{"compound": "clean Si(100)-p(2×2) with buckled dimers", "system": "Se atom (in HSe; bonded to H, and to Si of the surface) of reacted H2Se (split into HSe (on Si) and H (on Si)), adsorbate coverage of 0.85 per nm²", "method": "r²SCAN ΔSCF on r²SCAN+rVV10 geometries", "remark": "not checked against measurements; other products may be lower", "Se 3d5/2 CLS relative to Se coordinated to 2 H in an isolated H2Se molecule [eV]": -2.91, "initial-state component of the Se 3d5/2 binding energy shift with respect to Se coordinated by 2 H atoms in gaseous H2Se [eV]": -0.04, "screening term in ΔE_B(Se 3d5/2) relative to Se bound to 2 H in H2Se(g) [eV]": -2.87}